Simulation summary

| formula | space group | functional | net magnetic moment μ [μ_B/atom] |
|---|---|---|---|
| Y2MgGeO6 | P21/c | HSEsol | 0.00 |